Simulation summary

With RPBE//r2SCAN+rVV10, we obtain for the reaction O-H* + SiHCl3 → O-SiHCl2* + HCl (first ligand exchange) on α-cristobalite SiO₂(101) with single silanols (one OH per surface Si) at 4.9 per nm² (1.63 nm² cell) (remark: r2SCAN+rVV10 missed its lab check on barriers) an activation barrier (largest rise from a minimum to a saddle) of 0.96 eV and a reverse barrier (largest rise from a minimum to a saddle) of 1.23 eV. Calculations on the reaction SiHCl3(g) → SiCl3* + H* (dissociative adsorption) at two top atoms that face each other across a trough (bare Si and bare Si) on otherwise hydrogen-covered silicon (110) surface (1.25 nm² cell) with r2SCAN+rVV10 (remark: this method missed its lab check on barriers) yield an activation barrier (from the adsorbed state) of 0.25 eV, a transition-state energy (relative to the separated reactants) of -0.06 eV, a reverse barrier of 2.24 eV and an overall barrier (largest rise from any state to a later one) of 0.25 eV. Calculations on the etch step (*N)HfF3 + HF(g) + H2O(g) → *NH + HfF4(g) + H2O(g) (HF breaking the last Hf-N back bond, with H2O as the proton's relay; once the site has reacted with 2 HF; Hf in place of the reacting Si atom; the site also has a dative bond to *NH2) on (0001) surface of β-Si₃N₄ terminated by NH₂ (6.0 nm⁻²) and NH (6.0 nm⁻²) (1.50 nm² cell) with HSE06-D3(BJ)//r2SCAN+rVV10 (remark: r2SCAN+rVV10 missed its lab check on barriers; a higher saddle may lie on the way) yield an activation barrier (from the adsorbed state) of 1.14 eV, a transition-state energy (relative to the separated reactants) of -0.31 eV, a reverse barrier (from the adsorbed products) of 1.57 eV and an overall barrier (largest rise from any state to a later one, desorption included) of 2.54 eV. With HSE06-D3(BJ)//r2SCAN+rVV10, we obtain for the etch step (*Ge)GeF3 + HCl(g) → *GeH + GeClF3(g) (HCl breaking the last Ge-Ge back bond; once the site has reacted with 2 F2) on F-terminated Ge(100)-(2×1) (one F per dimer atom) (1.28 nm² cell) (remark: r2SCAN+rVV10 missed its lab check on barriers; other bonds change too) an activation barrier (from the adsorbed state) of 1.75 eV and a transition-state energy (relative to the separated reactants) of 1.40 eV.